Calculated properties

Task: estimate the vdW-DF2 result for AlGaIn2Te4 (space group C2) (remark: doubtful: this method may have relaxed the cell to another structure than the given one).
Answer: formation energy -0.4 eV/atom

Q: What does HSE06 give for AsGaIn2Sb2 (space group I-4m2)?
A: The formation energy is -0.3 eV/atom.

Task: estimate the PBEsol result for Ag2BeBr2I2 (space group Fmm2).
Answer: formation energy -0.6 eV/atom

Task: estimate the r²SCAN result for CuIn3N2S2 (space group P-4m2).
Answer: formation energy -0.3 eV/atom

Q: What does r2SCAN+D3(BJ) give for Ag2BiGaS4 (space group I-4) (remark: doubtful: it includes the strain energy of another functional's geometry)?
A: The formation energy is -0.4 eV/atom.

Task: estimate the r²SCAN result for MgSe6Zn5 (space group P3m1).
Answer: formation energy -0.9 eV/atom

Task: estimate the PET-OMAD-S (machine-learned potential) result for AgCuAl2S4 (space group I-4).
Answer: formation energy -0.8 eV/atom

Q: What does r²SCAN give for Cs2NbO6Ta (space group Imm2)?
A: The formation energy is -2.6 eV/atom.